DFT results

## a-Al14.2Sn13.1In10.1O62.6
r2SCAN+rVV10 results
remark: a learned potential made the glass; this method failed its lab check; its conductivities tend to be low
Allen–Feldman thermal conductivity κAF at T = 600 K: 0.966 W m-1 K-1

## amorphous gallium-tellurium-selenium-sulfur (22 at.% Ga, 21 at.% Te, 27 at.% Se and 30 at.% S)
r2SCAN+rVV10 results
remark: a learned potential made the glass; this method failed its lab check; its conductivities tend to be low
Allen–Feldman thermal conductivity κAF at T = 600 K: 0.162 W m-1 K-1

## a-In26.5W6.2Al3.6O63.7
r2SCAN+rVV10 results
remark: a learned potential made the glass; this method failed its lab check; its conductivities tend to be low
Allen–Feldman thermal conductivity κAF at T = 600 K: 0.773 W m-1 K-1

## amorphous Hf54Al23Si23 oxynitride with 50% N
r2SCAN+rVV10 results
remark: a learned potential made the glass; this method failed its lab check; its conductivities tend to be low
Allen–Feldman thermal conductivity κAF at T = 100 K: 0.331 W m-1 K-1
Allen–Feldman thermal conductivity κAF at T = 150 K: 0.472 W m-1 K-1
Allen–Feldman thermal conductivity κAF at T = 200 K: 0.585 W m-1 K-1
Allen–Feldman thermal conductivity κAF at T = 250 K: 0.673 W m-1 K-1
Allen–Feldman thermal conductivity κAF at T = 400 K: 0.827 W m-1 K-1
Allen–Feldman thermal conductivity κAF at T = 500 K: 0.879 W m-1 K-1